r2SCAN predicts that a neutral missing Np atom in NpAs$_2$ (P4/nmm, #129) (24-atom simulation cell) (remark: doubtful) has a net spin magnetization integrated over the cell of 19.86 Bohr magnetons. TASK gives the neutral vacancy (site 1 of 4) in P (Amm2, #38) (24-atom simulation cell) (remark: doubtful) a net spin magnetization integrated over the cell of 0.493 Bohr magnetons and a largest on-site spin moment of 0.060 Bohr magnetons. LDA gives a Fe dopant on a Nb site in fergusonite LaNbO$_4$ (1/4 substitution) a net spin magnetization integrated over the cell of 2.999 Bohr magnetons and a largest on-site spin moment of 2.066 Bohr magnetons. TM gives a Pt dopant on a vanadium site in tetragonal zircon BiVO$_4$ (I4$_1$/amd, #141) (1/6 substitution) a net spin magnetization integrated over the cell of 1 Bohr magnetons and a largest on-site spin moment of 0.374 Bohr magnetons. LDA gives an Au dopant on a Mg site (site 2 of 2) in β-MgMoO$_4$ (C2/m, #12) (1/4 substitution) a net spin magnetization integrated over the cell of 1 Bohr magnetons and a largest on-site spin moment of 0.476 Bohr magnetons. LDA predicts that a neutral missing C atom (3-fold site) in PbC$_4$O$_4$ (I4$_1$/amd, #141) (36-atom simulation cell) has a net spin magnetization integrated over the cell of 2 Bohr magnetons and a largest on-site spin moment of 1.294 Bohr magnetons. r2SCAN predicts that Mg substituting for Si (site 3 of 3) in open-framework Si (Si24) (Cmcm) (1 in 60) (remark: doubtful: the moment doesn't fit the electron count, so bands are partly filled on this k-mesh) has a net spin magnetization integrated over the cell of 0.748 Bohr magnetons and a largest on-site spin moment of 0.104 Bohr magnetons. PBEsol gives a neutral Al vacancy (site 3 of 3) in Ga2Al5P7 (Imm2) (28-atom cell) (remark: doubtful: the moment doesn't fit the electron count, so bands are partly filled on this k-mesh) a net spin magnetization integrated over the cell of 1.142 Bohr magnetons and a largest on-site spin moment of 0.209 Bohr magnetons. r2SCAN+rVV10 gives a Sb dopant on a W site (next to 6 Se) in WMoSeTe$_3$ (P3m1, #156) (with 12.5% antimony) (remark: doubtful) a net spin magnetization integrated over the cell of 0.125 Bohr magnetons and a largest on-site spin moment of 0.032 Bohr magnetons. r2SCAN gives a neutral Sr vacancy in SrCuCrS3 (P21/m) (24-atom cell) (remark: doubtful: the moment doesn't fit the electron count, so bands are partly filled on this k-mesh) a net spin magnetization integrated over the cell of 10.67 Bohr magnetons and a largest on-site spin moment of 2.919 Bohr magnetons. HSE06 gives a Pb dopant on a Sc site in BaSc$_2$O$_4$ (I4$_1$/amd, #141) (1/8 substitution) (remark: doubtful) a net spin magnetization integrated over the cell of 0.000 Bohr magnetons and a largest on-site spin moment of 0.000 Bohr magnetons. r2SCAN+rVV10 predicts that a Nb dopant on a Bi site (site 1 of 2) in β-BiTaO$_4$ (1/4 substitution) has a net spin magnetization integrated over the cell of 2 Bohr magnetons. r2SCAN predicts that neutral In on the Sb site (site 1 of 3) in In$_3$Al$_4$As$_4$Sb$_3$ (Cm, #8) (42-atom simulation cell) (remark: doubtful: the moment doesn't fit the electron count, so bands are partly filled on this k-mesh) has a net spin magnetization integrated over the cell of 1.111 Bohr magnetons and a largest on-site spin moment of 0.127 Bohr magnetons. HSE06 gives a neutral Hf-on-Ti antisite in HfWTi2O8 (C2) (36-atom cell) a net spin magnetization integrated over the cell of 6 Bohr magnetons. r2SCAN gives a Cs dopant on a Rb site in Rb$_2$NaHoF$_6$ (I4/m, #87) (1/6 substitution) a net spin magnetization integrated over the cell of 12 Bohr magnetons and a largest on-site spin moment of 3.889 Bohr magnetons. PBEsol predicts that a Zn dopant on a B site in K$_2$LiBO$_3$ (C2, #5) (1/4 substitution) has a net spin magnetization integrated over the cell of 1 Bohr magnetons and a largest on-site spin moment of 0.233 Bohr magnetons. HSE06+D3(BJ) gives a neutral In-on-Hf antisite (site 1 of 2) in CuInHf2O6 (R3) (40-atom cell) (remark: doubtful) a net spin magnetization integrated over the cell of 1 Bohr magnetons. PBEsol gives a neutral Li vacancy in CsLiSeO4 (F-43m) (56-atom cell) a net spin magnetization integrated over the cell of 0.999 Bohr magnetons and a largest on-site spin moment of 0.056 Bohr magnetons. LDA predicts that VAu$_7$Cu$_8$ (I4/mmm, #139) (pair in the middle configuration) (remark: doubtful) has a net spin magnetization integrated over the cell of 4.793 Bohr magnetons. PBEsol gives a P dopant on an O site in cubic BaZrO$_3$ (Pm$\bar{3}$m, #221) (1/24 substitution) a net spin magnetization integrated over the cell of 1 Bohr magnetons and a largest on-site spin moment of 0.427 Bohr magnetons. BEEF-vdW gives P substituting for O in Fr4OCl2 (I4/mmm) (1 in 5) (remark: doubtful: the moment doesn't fit the electron count, so bands are partly filled on this k-mesh) a net spin magnetization integrated over the cell of 1.247 Bohr magnetons and a largest on-site spin moment of 0.358 Bohr magnetons. PBEsol predicts that a Mg dopant on a K site in KCdN$_3$O$_6$ (R3, #146) (1/4 substitution) has a net spin magnetization integrated over the cell of 1 Bohr magnetons and a largest on-site spin moment of 0.106 Bohr magnetons. PBEsol predicts that Mn substituting for Cu in Cu2ZnSnS4 (I-42m) (25% Mn) (remark: doubtful: the moment doesn't fit the electron count, so bands are partly filled on this k-mesh) has a net spin magnetization integrated over the cell of 4.3 Bohr magnetons and a largest on-site spin moment of 3.704 Bohr magnetons. optB88-vdW+SOC gives a Si dopant on an Al site (site 2 of 2) in Al$_4$TiGeO$_{10}$ (Amm2, #38) (with 25% silicon) (remark: doubtful) a net spin magnetization integrated over the cell of 0.343 Bohr magnetons, a largest on-site spin moment of 0.372 Bohr magnetons and a highest atom-resolved orbital moment m$_L$ in absolute value of 0.004 Bohr magnetons.